Calculated properties

DFT-HSE06 predicts that Na₂AlScTeSe₃ (C2/m, No. 12) has an electron effective mass of 0.36 mₑ.
BEEF-vdW predicts that Na₂LiBa₃SbBi₂ (Amm2, No. 38) has an electron effective mass of 0.12 mₑ.
rVV10 gives a 2D slab of ZrSe₂ (R-3m, No. 166) (4-layer stack) (remark: doubtful: the gap is so narrow that the bands may be inverted) an electron effective mass of 0.36 mₑ.
HISS+SOC gives Pb₄Cd₂S₃Se₃ (C2/m, No. 12) (remark: doubtful) an electron effective mass of 0.21 mₑ.
DFT (LDA) predicts that BaSbAsO6 (P312) has an electron effective mass of 0.42 mₑ.
TPSS gives a 2D slab of In₂S₃ (Cm, No. 8) (3-layer stack) (remark: doubtful) an electron effective mass of 0.40 mₑ.
TASK gives K₂PdS₂ (Cmc2₁, No. 36) (remark: doubtful) an electron effective mass of 1.01 mₑ.
DFT-PBEsol predicts that LaPtSbO₆ (P312, No. 149) (remark: doubtful) has an electron effective mass of 1.53 mₑ.
DFT-HSE06 predicts that PbGeI₄ (C2/m, No. 12) has an electron effective mass of 0.33 mₑ.
r²SCAN+rVV10 gives Ca₄Tl₄S₄BrCl₃ (R3m, No. 160) an electron effective mass of 1.14 mₑ.
DFT-r2SCAN gives AlGa₄NP₄ (Cm, No. 8) an electron effective mass of 0.15 mₑ.
r²SCAN+D3(BJ) gives a 2D slab of Cu₂TeBr₆ (R-3, No. 148) (1L) an electron effective mass of 0.43 mₑ.